First-principles data

isolated Ti adatom on an unsupported 1T-ZrSe2 monolayer by HSE06 (remark: such sites, shapes and spins missed their lab check) → height of the Ti atom above the outermost atomic plane (q = +1) 0.87 Å, Bader charge of the Ti atom in charge state +1 1.28 e, overall spin moment when the charge is 0 2 μ_B, nearest-neighbour Ti–Se distance in charge state 0 2.45 Å, height of the Ti atom above the outermost atomic plane (q = 0) 0.83 Å, Bader charge of the Ti atom in charge state 0 1.24 e
an adatom of Ti on free-standing monolayer SnO by HSE06 (remark: the same atoms are lower as another defect; such sites, shapes and spins missed their lab check) → height of the Ti atom above the outermost atomic plane (q = +1) 0.24 Å, Bader charge of the Ti atom in charge state +1 1.68 e, overall spin moment when the charge is 0 2 μ_B, nearest-neighbour Ti–O distance in charge state 0 1.88 Å, Bader charge of the Ti atom in charge state 0 1.43 e, overall spin moment when the charge is -1 3 μ_B